We ran DFT-HSE06 on monoclinic NbO(PO4) and found that its calculated smallest direct band-gap energy Eg,dir is 4.11 eV and its calculated band gap with SOC is 4.11 eV.